First-principles data

crystal, symmetry, system, method, remark, A_iso(¹³⁹La) [MHz], anisotropic ¹³⁹La hyperfine coupling constant b (A∥ = a + 2b) [MHz]
hexagonal La2O3, P-3m1, "Hf on La's site next to a vacancy of La, charge -3, spin 1/2, about C1 symmetry, nucleus: La with 7 O at 2.32 to 2.90 Å, 3.75 Å from the atom with the most spin", r²SCAN on HSE06 geometries, not fully relaxed; probably depends on the cell's size; the isotropic part lacks core polarization, 36.6, 4.76